Computed values

Compound & Symmetry & Case & Method & Result \\
\hline
MoZr2VN4 & P4mm & on the lattice of HfZr2VN4 & LDA & DOS near E$_F$ (about ±0.2 eV) 0.700 states/eV per atom; degree of spin polarisation around E$_F$ 16.66 %; highest spin magnetic moment among all atomic sites 1.091 μ_B \\
LaRhGe3 & I4mm & -2.4% biaxial strain in the (110) plane & r2SCAN & DOS near E$_F$ (about ±0.2 eV) 0.331 states/eV per atom; elastic strain energy 13.63 meV/atom; average in-plane normal stress (+ tensile, − compressive) -4.638 GPa \\
HfN$_4$Zr$_3$ & C2/m & +0.8% uniaxial strain along [010] & PBEsol & DOS near E$_F$ (about ±0.2 eV) 0.309 states/eV per atom; elastic strain energy 0.844 meV/atom; longitudinal stress in uniaxial tension (+) or compression (−) 2.929 GPa \\
Al$_2$Ni & P$\bar{3}$m1 & +1% biaxial strain in the (0001) plane & AM05 & DOS near E$_F$ (about ±0.2 eV) 0.427 states/eV per atom \\